With DFT (PBEsol), we obtain for the (101) face of reidite (zirconium silicate) (12.9 Å thin film) an electron affinity of 2.26 eV.